ZnFe2O4 (Fd-3m): theory against experiment

Lattice thermal conductivity at 300 K
- measured: 0.0406 W/(cm K), or 4.06 W/(m K) (thermal conductivity, ceramic, 293 K, sintered at 1300 C)
- measured: 6.28 W/(m K) (thermal conductivity, spinel, 298 K, approximate)
- measured: 0.04 W/(cm K), or 4 W/(m K) (thermal conductivity, ceramic, 300 K, sintered at 1300 C, longitudinal heat flow)
- calculated, Boltzmann equation in PET-OMat, on a structure that the potential relaxed and DFT didn't, by the Boltzmann equation in a learned potential: 18.1 W/(m K)